Simulation summary

| Crystal | Symmetry | Case | Theory | Remark | Result |
|---|---|---|---|---|---|
| Zn<sub>4</sub>SSe<sub>3</sub> | Cm | - | HSE06 hybrid DFT | - | calculated smallest direct gap 2.505 eV |
| dititanium carbide | R-3m | - | r2SCAN meta-GGA | - | bulk modulus 144 GPa |
| WPtCu | P4/nmm | - | optB88-vdW+SOC | - | calculated band gap 0.00 eV |
| Y2AgAuTe | P-6m2 | at 3 GPa | DFT (PBEsol) | - | volume 24.6 Å³/atom |
| CoPtAl<sub>2</sub> | Pmc2<sub>1</sub> | - | PET-OMat-S (machine-learned potential) | - | formation energy -0.61 eV/atom |
| HgMg3Se3Te | P3m1 | -2.4% biaxial strain in the (11-20) plane | vdW-DF-cx | - | calculated band gap 0.51 eV |
| SrFI | P4/nmm | - | r2SCAN meta-GGA | - | lowest optical phonon at the zone centre (negative if imaginary) 56.29 cm⁻¹; mean electronic relative permittivity 3.233; long-wavelength refractive index (mean over directions) 1.798; birefringence (extraordinary less ordinary index) -0.093 |
| Zn<sub>3</sub>SSe<sub>2</sub> | Imm2 | - | DFT-LDA | - | calculated smallest direct gap 1.252 eV |
| Ga<sub>5</sub>As<sub>3</sub>Sb<sub>2</sub> | Imm2 | - | BEEF-vdW | - | volume 26.6 Å³/atom |
| BaCu<sub>3</sub>O<sub>4</sub> | Cmmm | +1.5% uniaxial strain along [001] | sX-LDA | doubtful | largest spin moment on one atom 0.778 μB |
| MgCdZn<sub>2</sub>O<sub>4</sub> | P-42m | - | SevenNet-0 (machine-learned potential) | - | shear modulus (Hill average) 33.86 GPa; Young's modulus (Hill average) 92.57 GPa; elastic constant C11 139.7 GPa; elastic constant C12 105.5 GPa; elastic constant C13 104.6 GPa; elastic constant C33 135.3 GPa |
| Al<sub>3</sub>VO<sub>4</sub>Cl<sub>4</sub> | Fmm2 | - | rVV10 | - | formation energy -2.41 eV/atom |
| Sc<sub>4</sub>O<sub>4</sub>I<sub>3</sub>Br | Cm | - | HSE06+D3(BJ) | - | volume 20.7 Å³/atom |
| Pt<sub>5</sub>Cd | Cmmm | - | r2SCAN meta-GGA | - | volume 15.8 Å³/atom |
| Na<sub>3</sub>AgI<sub>3</sub>Br | Pm-3m | - | DFT (PBEsol) | - | lowest optical phonon at the zone centre (negative if imaginary) 20.22 cm⁻¹; mean electronic relative permittivity 4.492; long-wavelength refractive index (mean over directions) 2.119; birefringence (extraordinary less ordinary index) 0.000 |
| RbAgO<sub>2</sub> | Pmmm | - | vdW-DF-C09 | - | lowest optical phonon at the zone centre (negative if imaginary) 80.09 cm⁻¹ |
| CuAuCdSnTe<sub>4</sub> | I-4 | - | HSE06 hybrid DFT | - | formation energy -0.30 eV/atom |
| YPt<sub>2</sub>Zn | I4/mmm | - | DFT (PBEsol) | - | bulk modulus 149 GPa |
| AuCoS<sub>2</sub> | P6<sub>3</sub>/mmc | - | PET-MAD-S 1.6 (machine-learned potential) | - | shear modulus (Hill average) 47.09 GPa; Young's modulus (Hill average) 123.5 GPa; elastic constant C11 152.8 GPa; elastic constant C12 58.50 GPa; elastic constant C13 68.51 GPa; elastic constant C33 359.8 GPa |
| Sn<sub>2</sub>ZrF<sub>8</sub> | C2/m | - | rVV10 | - | hole mass (harmonic mean over directions) 1.045 m_e |
| Sr<sub>2</sub>Mg<sub>2</sub>PdPtSi<sub>4</sub> | C222 | - | HSE06 hybrid DFT | - | calculated band gap 0.00 eV |
| La<sub>3</sub>ScS<sub>4</sub> | Cmmm | - | PET-OMAD-S (machine-learned potential) | - | volume 22.7 Å³/atom |
| Ti<sub>4</sub>SiGe<sub>3</sub> | Cm | - | PET-MAD-S 1.6 (machine-learned potential) | - | volume 15.7 Å³/atom |
| hafnium disulphide | Pbca | - | r2SCAN meta-GGA | - | volume 19.6 Å³/atom |